Simulation summary

When Sc on Au's site in Au in Fm-3m is calculated with DFT (r2SCAN), the Bader charge of Sc is 1.74 e, the magnetic moment of Sc is 0 μB, the relaxation volume is 1.9 Å³ and the shortest Sc-Au distance is 2.90 Å.

When substitutional Cd on the Ga site neighboring substitutional Sc on the Ga site in wurtzite GaN in P63mc, #186 (charge -1, atom: Sc with 4 N at 2.01 to 2.08 Å, part of the defect) is calculated with DFT (r2SCAN), the Bader charge of Sc (ground state) is 1.86 e.